Simulation summary

We ran r²SCAN on KReCl5F [I4mm] (remark: doubtful: the cell and its end members may not have kept one structure) and found that its mixing energy relative to KReF$_{6}$ and KReCl$_{6}$ in the Fm$\bar{3}$m structure is -14.12 meV per atom.
We ran GGA-PBEsol on KReCl$_{4}$F$_{2}$ [I4/mmm, No. 139] (remark: doubtful: the cell and its end members may not have kept one structure) and found that its mixing energy relative to KReF$_{6}$ and KReCl$_{6}$ in the Fm$\bar{3}$m structure is -11.83 meV per atom.